Computed values

Calculations on MnPt<sub>3</sub>Fe<sub>4</sub> [C2/m] with DFT (PBEsol) yield a net magnetization of 1.86 Bohr magnetons per atom.
With DFT (r2SCAN), we obtain for W2CoPt2Ni [P4mm] (on the lattice of Fe2CoPt2Ni) a mean density of states in a window of roughly ±0.2 eV centred on E<sub>F</sub> of 0.643 states/eV per atom, a spin polarisation of the electronic states near the Fermi level of -13.06 %, a shear modulus (VRH average) of 166.6 GPa, an E<sub>VRH</sub> of 435.7 GPa, an elastic tensor component C<sub>11</sub> of 652.5 GPa and an elastic tensor component C<sub>12</sub> of 173.7 GPa.
With WC, we obtain for Ca2GeSe4 [P21/m] a m<sub>h</sub>* (harmonic average over directions) of 0.466 m0.
Calculations on Zr<sub>3</sub>Se<sub>5</sub>Te [R3] with r2SCAN+D3(BJ) yield a unit-cell edge length a of 6.616 Å, a cell parameter along the c axis of 18.98 Å, a ρ of 5.514 g/cc, an average nearest-neighbor distance of 2.711 Å, a shortest center-to-vertex distance in the Te coordination polyhedron of 2.901 Å and a first-shell Te bond distance (max.) of 2.901 Å.